First-principles data

Within HISS, MoSiGe (P3_212, trigonal) is found to have an average volume per atom of 14 Å^3/atom.

Within HSE06 hybrid DFT, Hf2PbC (P63/mmc) is found to have an average volume per atom of 18 Å^3/atom.

Within r2SCAN meta-GGA, Zn3CdO4 (P-4m2, tetragonal) is found to have an average volume per atom of 13 Å^3/atom.

AuGeSb (P3m1, trigonal) was studied in HSE06 hybrid DFT, where its average volume per atom equals 22 Å^3/atom.